Crystal  Symmetry  Case  Theory  Remark  Result
Sc3CoAs2  Pnma  -  r²SCAN  -  net magnetization 0.00 μB per atom
(001)-oriented VMgSiO4 surface  #74  -  r²SCAN  may be polar  specific surface energy 1.53 J m⁻²
LiPtSb  P42/mmc  -  r²SCAN  -  density 9.13 g/cc; cohesive energy 3.98 eV atom⁻¹; electronic DOS g(EF) 0.15 per eV per atom
bismuth aluminum ruthenium telluride BiAlRuTe5  #31  -  r²SCAN+rVV10  -  net magnetization 0.00 μB per atom
FeGeSi  #129  -  r²SCAN  -  ΔEf -0.01 eV atom⁻¹
β″ phase (Mg5Si6)  -  -  the learned potential PET-MAD, at its own relaxed structure and not DFT's  -  V0 (MLIP-relaxed structure) 17.92 Å^3/atom; MLIP formation energy (MLIP-relaxed structures) 0.066 eV atom⁻¹; energy relative to competing phases from a machine-learning potential at its own optimized geometries 207 meV/atom
Mn3PdF8  R-3  -  r²SCAN+U  -  bulk modulus B 109 GPa
Cu3SiO3  Pmma  -  r²SCAN  -  net magnetization 0.00 μB per atom
Ni2Ir2S5  Cm  -  r²SCAN+rVV10  -  mean atomic volume 16.1 Å^3/atom
CaSnC2O6  #2  -  r²SCAN  -  density 3.51 g/cc; cohesive energy 5.66 eV atom⁻¹
copper tungsten fluoride CuWF8  #62  -  r²SCAN+rVV10  -  mean atomic volume 13.1 Å^3/atom
calcium silver vanadium oxide CaAg2VO4  #2  -  r²SCAN+U  -  ΔEf -2.03 eV atom⁻¹
D03 WTa3  #225  -  r²SCAN  -  net magnetization 0.00 μB per atom
lithium scandium cobalt antimonide LiScCoSb  #216  -  r²SCAN  -  mean atomic volume 15.0 Å^3/atom
(001)-oriented In2AgAsS2 surface  #119  -  r²SCAN+rVV10  may be polar  specific surface energy 1.10 J m⁻²
titanium ruthenium germanide Ti4RuGe  #164  -  r²SCAN  -  density 6.51 g/cc; E_hull (compound itself excluded from the hull) 85 meV/atom; cohesive energy 5.36 eV atom⁻¹; electronic DOS g(EF) 0.38 per eV per atom
Co3Cu5 intermetallic  #47  -  r²SCAN  -  bulk modulus B 177 GPa
V2Cr4Ga3N3  Cmcm  -  r²SCAN  -  density 6.60 g/cc; E_hull (compound itself excluded from the hull) 49 meV/atom; cohesive energy 4.46 eV atom⁻¹; electronic DOS g(EF) 0.29 per eV per atom
V2B2O5  #2  double counting: following, bands: r2scan, kelvin: 600  r²SCAN+DMFT at 600 K, paramagnetic  -  largest long-lived local moment of the paramagnet along a single axis from dynamical mean-field theory 2.95 μ_B
MnCo3Ga8 intermetallic  #123  -  r²SCAN  the magnetic order is undecided  largest atom-resolved magnetic moment 2.73 μ_B; volume magnetization μ0M 0.00 T; magnitude of the spin polarization at the Fermi level 0.00 %; ferromagnetic stabilization energy relative to the lowest competing magnetic order -3 meV per magnetic atom
Na2Ba2Sr5Si16  P1  -  r²SCAN  -  mean atomic volume 26.5 Å^3/atom
Hf8C2N3  #12  -  r²SCAN  -  mean atomic volume 14.6 Å^3/atom
strontium molybdenum oxide Sr9Mo7O24  #148  -  r²SCAN  -  largest atom-resolved magnetic moment 1.18 μ_B; volume magnetization μ0M 0.09 T; magnitude of the spin polarization at the Fermi level 90 %; ferromagnetic stabilization energy relative to the lowest competing magnetic order -18 meV per magnetic atom
beryllium vanadium oxide BeV2O6  #3  -  HSE  -  net magnetization 0.00 μB per atom
NiCuSi2  Cmcm  -  r²SCAN  -  density 5.83 g/cc; E_hull (compound itself excluded from the hull) 67 meV/atom; cohesive energy 4.69 eV atom⁻¹; electronic DOS g(EF) 0.23 per eV per atom
Co2PtCu2 intermetallic  #51  -  r²SCAN  -  modulus of rigidity 76 GPa; modulus of elasticity 203 GPa
strontium titanium rhenium oxide Sr2TiReO6  #225  -  r²SCAN+U  -  mean atomic volume 12.3 Å^3/atom
Mo6SrSe5S  #6  -  r²SCAN+rVV10  -  ΔEf -0.82 eV atom⁻¹
molybdenum oxide Mo2O3  #167  double counting: following, bands: r2scan, kelvin: 600  r²SCAN+DMFT at 600 K, paramagnetic  -  paramagnetic bandgap Eg calculated with DMFT 0.0 eV; largest long-lived local moment of the paramagnet along a single axis from dynamical mean-field theory 1.61 μ_B; maximum DMFT instantaneous local moment √⟨m_z²⟩ 2.20 μ_B
manganese nickel beryllium silicide Mn3Ni14Be8Si3  #123  -  r²SCAN  -  ΔEf -0.44 eV atom⁻¹
MgB50C2  P-42m  -  r²SCAN  -  density 2.51 g/cc; cohesive energy 6.21 eV atom⁻¹
yttrium molybdenum nitride Y2MoN4  #4  -  r²SCAN  -  ΔEf -1.28 eV atom⁻¹